Computed values

MACE-MPA-0 (machine-learned potential) run on GaCuNiLa in R3m, uniaxially strained by +3% along [1-100] (remark: without LO-TO splitting) finished: highest phonon wavenumber at q = 0 (without LO–TO splitting) = 199 cm⁻¹
SOGGA11-X run on Al2GaIn3As6 in Pmm2 finished: computed VBM–CBM gap = 2.90 eV
DFT-PBEsol run on HfMnRu2 in P4/mmm finished: ΔHf = -0.29 eV/atom
hybrid DFT (HSE06) run on 4H-ZnS in P63mc, uniaxially strained by -2.4% along [11-20] finished: computed Eg^dir = 3.361 eV [observed: unstrained ZnS (4H, P63mc): band gap = 3.85 eV]